First-principles data

excess sulfur atom in a-WN, mean over cells, equilibrium with ideal triplet S2 gas at half occupancy of the most stable site by DFT (r2SCAN) (remark: not checked against measurements; the glass itself settled at a site, which makes this unsure; a most stable site has a host atom moved to another place, and a lower one may have been missed; a learned potential made the glass) -> log10 of the gas pressure in bar at 25 °C -21.1, log10 of the gas pressure in bar at 100 °C -14.8, log10 of the gas pressure in bar at 400 °C -3.8
palladium silicide Pd2Si (space group P-62m), lithium substitutional on silicon (LiSi), most stable of the symmetry-inequivalent sites by DFT (r2SCAN) -> Bader charge on Li 0.85 e, Li site moment, m(Li) 0 Bohr magnetons, relaxation volume 1.7 Å3, shortest lithium-palladium distance 2.49 Å, shortest lithium-silicon distance 3.15 Å
polar orthorhombic (Pca21) ZrO2 with Ca on 3.12% of the cation sites and W on 3.12% of the cation sites, stress-free, one quasi-random Zr30CaWO64 cell, single domain, axis 1 the long one and 3 along the polarization as counted from fluorite by r2SCAN+rVV10 (remark: not checked against measurements) -> C11 346 GPa, C22 373 GPa, C33 360 GPa, C23 121 GPa, C13 100 GPa, C12 133 GPa
amorphous indium zinc oxide with an atomic In:Zn ratio of 1:3, Zn atom (bonded to 4 O at 1.94 to 2.03 Å), defect-free quenched configuration #7 by r2SCAN with semicore states (remark: such values missed their lab check; a learned potential made the glass) -> ⁶⁷Zn quadrupolar coupling constant C_Q -11.5 MHz
amorphous 10:1:1 indium-gallium-zinc oxide, O atom (bonded to 2 In, 1 Ga and 1 Zn; 2.91 Å from the defect) at an O vacancy holding one H (charge -1; as H on metal; the missing O was bonded to 2 In and 1 Ga; nearest metals In at 1.6 Å, In at 2.1 Å, Ga at 2.4 Å, Zn at 3.6 Å and In at 3.9 Å) by HSE06 on r2SCAN geometries (remark: such values missed their lab check; a learned potential made the glass; it may ionize in a larger cell; metals trap two of the electrons, and in HSE06 such forms are almost never as stable as charge +1) -> ¹⁷O C_Q 2.02 MHz
monoclinic ZrO2 (space group P2_1/c), bismuth substitutional on zirconium (BiZr), spin magnetic moments of 0 and 1 μB in charge states +1 and 0, respectively by DFT (r2SCAN) (remark: one charge is never the lowest (negative U); the host also self-traps holes; such barriers missed their lab check, and real ones can be far lower) -> classical hole trapping barrier from configuration-coordinate potential energy curves, defect charge 0 before capture 0.09 eV, Eb (Marcus), hole capture, q = 0 0.06 eV
SiHCl3/Si-terminated TaSi2(10-12) with an Cl precoverage of 7.9 nm⁻², periodic surface cell of 1.53 square nanometres by rev-vdW-DF2 (remark: this method missed its lab check on clean surfaces; the surface itself rearranges; the layer rearranges into a lower form than its reference; may include a further rebuilding of the surface) -> adsorption energy (negative values indicate binding) -0.29 eV
bare AlN(10-10), ordered monolayer of the carboxylic acid C7HF5O2 (R-COOH → RCOO* + H*, R = pentafluorophenyl, H* on a surface anion), 2.59 molecules per nm², 2 per cell by rev-vdW-DF2 -> ⟨N_bonds⟩ (molecule–surface) 2 per molecule, avg. bond length, adsorbate O to substrate Al 1.89 Å